PBEsol predicts that As at the Σ7 symmetric tilt grain boundary of bcc Mo with boundary plane (321) and tilt axis [-111] (area per solute atom of 0.93 nm²) (remark: the same calculation in r2SCAN missed its lab check) has a segregation energy at the most stable site, relative to a substitutional site in bulk Mo (negative = favorable segregation) of -1.14 eV.
r2SCAN predicts that Ga at the coincidence interface of Mo(110) with bcc Ta(110) (substituting for Mo 1.3 Å from the interface plane, one solute atom per 0.63 nm², matched at 9:8 surface cells, rotated by 19.5°, Ta strained by 1.1% and 1.1%) (remark: not checked against measurements; an idealized interface, with no sites tried inside the Ta; an atom of the conductor has entered the other material) has a solute segregation energy, referenced to a substitutional site in bulk Mo (negative values favour segregation) of 0.06 eV.
r2SCAN gives Ni at the coincidence interface of Mo(110) with N-terminated TiN(111) (one solute atom per 0.98 nm², matched at 14:13 surface cells, rotated by 0.8°, TiN strained by 0.2% and -2.7%) (remark: not checked against measurements; an idealized interface, with no sites tried inside the TiN) a segregation energy at the most stable site, relative to a substitutional site in bulk Mo (negative = favorable segregation) of -0.58 eV.